* Hg3BeTe4 (space group I-42m): r²SCAN+rVV10 bulk elastic modulus 47 GPa